## Nb2Ru in P-3m1, #164, at 6 GPa
DFT-PBEsol results
lowest zone-centre optic mode frequency (negative when imaginary): 172.8 cm-1

## CoRu7 in Fm-3m, #225
DFT-PBEsol results
lowest zone-centre optic mode frequency (negative when imaginary): 111.6 cm-1